Task: estimate the rev-vdW-DF2 result for CH3CH2OH adsorbed on the (111) surface of Rh precovered with 2.5 Me-amd per nm² (1.57 nm² cell, Me-amd: N,N'-dimethylacetamidinate) (remark: this method missed its lab check on clean surfaces; the clean surface's cell may differ in width; it binds differently on the clean surface).
Answer: change in adsorption energy from the clean surface (positive if weaker) -0.07 eV

Q: What does rev-vdW-DF2 give for HCO adsorbed on the (10-15) surface of Ru precovered with 2.4 Me-amd per nm² (1.69 nm² cell, Me-amd: N,N'-dimethylacetamidinate) (remark: this method missed its lab check on clean surfaces; an adsorbed state may be short-lived; the clean surface's cell may differ in width)?
A: The change in adsorption energy from the clean surface (positive if weaker) is 0.19 eV.

Task: estimate the rev-vdW-DF2 result for atomic H adsorbed on Mo(110) precovered with 1.7 PhMe per nm² (surface cell area 1.75 nm²) (remark: this method missed its lab check on clean surfaces; the search may have missed a lower arrangement of the layer; the clean surface's cell may differ in width).
Answer: change in adsorption energy from the clean surface (positive if weaker) -0.02 eV